First-principles data

Calculations on tetragonal AuFeSc2C (P4/mmm, no. 123) with DFT (r2SCAN) yield a Fe-projected spin moment magnitude from a calculation with spin-orbit coupling of 2.02 μB.

With r2SCAN+rVV10, we obtain for monoclinic VCuCaTe3 (P21/m, no. 11) a V-projected spin moment magnitude from a calculation with spin-orbit coupling of 2.27 μB and a total spin magnetic moment with spin-orbit coupling of 2.14 μB per formula unit.

Calculations on monoclinic Pu2NpF8 (C2/m, no. 12) with r2SCAN+U yield a Np-projected spin moment magnitude from a calculation with spin-orbit coupling of 3.39 μB, a Pu-projected spin moment magnitude from a calculation with spin-orbit coupling of 4.71 μB and a total spin magnetic moment with spin-orbit coupling of 14.62 μB per formula unit.

Calculations on tetragonal Ir9CoMn2 (P4/mmm, no. 123) with DFT (r2SCAN) yield a Mn-projected spin moment magnitude from a calculation with spin-orbit coupling of 3.41 μB and a Co-projected spin moment magnitude from a calculation with spin-orbit coupling of 1.94 μB.

With DFT (r2SCAN), we obtain for orthorhombic NpOF (Pmmn, no. 59) a Np-projected spin moment magnitude from a calculation with spin-orbit coupling of 3.23 μB.

Calculations on trigonal PuPtCdO6 (P-31c, no. 163) with DFT (r2SCAN) yield a Pu-projected spin moment magnitude from a calculation with spin-orbit coupling of 1.98 μB.

Calculations on orthorhombic PuAuCsSe3 (Cmcm, no. 63) with r2SCAN+rVV10 yield a Pu-projected spin moment magnitude from a calculation with spin-orbit coupling of 4.09 μB.

Calculations on PaZrMoO6 (P-31c) with r2SCAN+U yield a Mo-projected spin moment magnitude from a calculation with spin-orbit coupling of 1.86 μB.

With r2SCAN+rVV10, we obtain for tetragonal PaRb2I5Br (I4mm, no. 107) a Pa-projected spin moment magnitude from a calculation with spin-orbit coupling of 0.90 μB.

With r2SCAN+U, we obtain for trigonal manganese antimonate (MnSb2O6) (P-31m, no. 162) a Mn-projected spin moment magnitude from a calculation with spin-orbit coupling of 4.36 μB.

Calculations on monoclinic Pu3CrK2O12 (Cm, no. 8) with r2SCAN+U yield a Cr-projected spin moment magnitude from a calculation with spin-orbit coupling of 2.25 μB, an O-projected spin moment magnitude from a calculation with spin-orbit coupling of 0.11 μB and a total spin magnetic moment with spin-orbit coupling of 7.82 μB per formula unit.

With DFT (r2SCAN), we obtain for tetragonal Au4Pd2Pu (I4/mmm, no. 139) a Pu-projected spin moment magnitude from a calculation with spin-orbit coupling of 4.79 μB.

With r2SCAN+U, we obtain for monoclinic CoHgCuF6 (C2/c, no. 15) a Cu-projected spin moment magnitude from a calculation with spin-orbit coupling of 0.76 μB and a Co-projected spin moment magnitude from a calculation with spin-orbit coupling of 2.63 μB.

With r2SCAN+rVV10, we obtain for orthorhombic ThMnKS3 (Cmcm, no. 63) a Mn-projected spin moment magnitude from a calculation with spin-orbit coupling of 3.65 μB and a total spin magnetic moment with spin-orbit coupling of 4.00 μB per formula unit.

With r2SCAN+U, we obtain for triclinic Mn2V3WP6O24 (P1, no. 1) a Mn-projected spin moment magnitude from a calculation with spin-orbit coupling of 4.31 μB, a V-projected spin moment magnitude from a calculation with spin-orbit coupling of 1.51 μB and a W-projected spin moment magnitude from a calculation with spin-orbit coupling of 0.43 μB.

With DFT (r2SCAN), we obtain for tetragonal Sn2Pt9Mn (P4/mmm, no. 123) a Mn-projected spin moment magnitude from a calculation with spin-orbit coupling of 4.16 μB and a total spin magnetic moment with spin-orbit coupling of 5.00 μB per formula unit.

Calculations on monoclinic UAcRb2S4 (P2/m, no. 10) with r2SCAN+rVV10 yield a U-projected spin moment magnitude from a calculation with spin-orbit coupling of 2.47 μB and a total spin magnetic moment with spin-orbit coupling of 2.89 μB per formula unit.

With r2SCAN+U, we obtain for Cs2UI4F2 (C2/m) a U-projected spin moment magnitude from a calculation with spin-orbit coupling of 1.48 μB and a total spin magnetic moment with spin-orbit coupling of 1.91 μB per formula unit.

Calculations on rhombohedral SnCr2CdO6 (R3, no. 146) with r2SCAN+U yield a Cr-projected spin moment magnitude from a calculation with spin-orbit coupling of 2.44 μB.

With r2SCAN+U, we obtain for rhombohedral NpLi6RbO6 (R-3m, no. 166) a Np-projected spin moment magnitude from a calculation with spin-orbit coupling of 1.73 μB and a total spin magnetic moment with spin-orbit coupling of 1.88 μB per formula unit.

Calculations on tetragonal Ba2Cu2Cm2Ti2O11 (P4/mmm, no. 123) with r2SCAN+U yield a Cu-projected spin moment magnitude from a calculation with spin-orbit coupling of 0.59 μB.

Calculations on trigonal Np2CeBa3O9 (P-3m1, no. 164) with r2SCAN+U yield a Np-projected spin moment magnitude from a calculation with spin-orbit coupling of 2.43 μB.

With r2SCAN+U, we obtain for triclinic SnIn2FeO6 (P1, no. 1) a Fe-projected spin moment magnitude from a calculation with spin-orbit coupling of 3.42 μB.

With DFT (r2SCAN), we obtain for tetragonal MnHfGe (P4/nmm, no. 129) a Mn-projected spin moment magnitude from a calculation with spin-orbit coupling of 3.39 μB and a total spin magnetic moment with spin-orbit coupling of 3.21 μB per formula unit.